Calculated properties

SrCaNCl (R3m), +2.4% biaxial strain in the (0001) plane by PBE => length of lattice vector a 3.874 angstrom, unit-cell edge length c 20.40 angstrom, crystal density 3.328 g/cm^3, mean nearest-neighbour distance 2.678 angstrom, shortest N–X distance (X in the first shell) 2.534 angstrom, maximum distance from N to its first-shell neighbors 2.616 angstrom
CdMn3Se4 (P3m1), +1.6% biaxial strain parallel to (0001) by PBE => max. atomic spin moment ms 4.294 μB, ΔE vs. the undeformed cell 3.115 meV per atom, mean in-plane stress (negative in compression) 1.184 GPa
InGa2AlP4 (Pm), +1% uniaxial strain along [001] by PBE => maximum distance from Ga to its first-shell neighbors 2.434 angstrom, average strain perpendicular to the loading direction -0.229 %
Pt3Pd3GeSi2 (Amm2), +2.4% biaxial strain parallel to (001) by PBEsol => atomic volume 14.6 A^3/atom
Hf4Sn2CN (P-3m1) by SCAN => calculated Eg 0.00 eV
Mo3Ru3Co (R3m) by PBEsol => atomic volume 13.8 A^3/atom
calcium magnesium nitride (P-3m1) by PET-OMat-S (machine-learned potential) => softest optical mode frequency at q = 0 (negative if unstable) 175.6 1/cm
CsGeClI2 (Pmmm) by PET-OMat-S (machine-learned potential) => bulk modulus 18 GPa